Calculated properties

Within rev-vdW-DF2, the band of the bend of OH bonded to Si (mixed with the Si-O stretch of OH bonded to Si; motion of the slab's own bonds; 2 modes per cell) at the reacting site before the step O-H* + MoCl5 → O-MoCl4* + HCl on α-cristobalite SiO2(101) with 4.9 single silanols per nm² (1.6 nm² cell) (remark: not checked against measurements) is found to have an infrared intensity (per cell, field normal to the surface) of 21 km/mol. The band of the N-H stretch of weakly hydrogen-bonded NH bonded to Hf and Si (one mode per cell) at the reacting site after the step N-H* + Hf(NMe2)4 → N-Hf(NMe2)3* + HNMe2 on β-Si<sub>3</sub>N<sub>4</sub>(10-10) covered with NH<sub>2</sub> (4.5 nm⁻²) and NH (4.5 nm⁻²) (1.3 nm² cell) was studied in r2SCAN+rVV10 (remark: not checked against measurements; the product may have lower forms), where its infrared intensity (per cell, field normal to the surface) equals 0.4 km/mol. Within DFT (PBEsol), the band of the antisymmetric C-H stretch of CH3 bonded to Si (2 modes per cell) at the reacting site after the step SiH3CH3(g) → SiH3* + CH3* (at the two atoms of one dimer (bare Si and bare Si)) on otherwise H-covered Si(001)-2×1 (2.4 nm² cell) (remark: not checked against measurements; the product may have lower forms; rough, from few k-points) is found to have an infrared intensity (per cell, summed over both in-plane directions) of 1.5 km/mol.